CdLi3 (space group Pm-3m, cubic) was studied in PBE (remark: doubtful: the cell and its end members may not have kept one structure), where its energy of mixing from Li and Cd in the Fm-3m structure equals -170.4 meV/atom.